DFT results

With r2SCAN+U+rVV10 shifted to the HSE06 gap, we obtain for CsWBr6 [No. 15] a static refractive index n(0) of 2.37, a clamped-ion dielectric permittivity ε(∞) of 5.61, a refractive index n (λ = 589 nm) of 2.29, a birefringence in the long-wavelength limit of 0.131, a birefringence Δn at 589 nm of 0.460 and a direct absorption onset at α = 1 μm⁻¹ of 1.32 eV. With r2SCAN+rVV10 shifted to the HSE06 gap, we obtain for RbRu(NH3)6(ClO4)2Cl2 [No. 148] a static refractive index n(0) of 1.61, a clamped-ion dielectric permittivity ε(∞) of 2.60, a refractive index n (λ = 589 nm) of 1.63, a birefringence in the long-wavelength limit of 0.002, a birefringence Δn at 589 nm of 0.003 and an Abbe coefficient of 61. With r2SCAN shifted to the HSE06 gap, we obtain for Ce5Y2O13 [R3m] a static refractive index n(0) of 2.28, a clamped-ion dielectric permittivity ε(∞) of 5.19, a refractive index n (λ = 589 nm) of 2.40, a birefringence in the long-wavelength limit of 0.016, a birefringence Δn at 589 nm of 0.012 and an Abbe coefficient of 13. Calculations on LiCuCrF6 [No. 15] with r2SCAN+U shifted to the HSE06 gap yield a static refractive index n(0) of 1.57, a clamped-ion dielectric permittivity ε(∞) of 2.47, a refractive index n (λ = 589 nm) of 1.60, a birefringence in the long-wavelength limit of 0.047, a birefringence Δn at 589 nm of 0.057 and an Abbe coefficient of 31.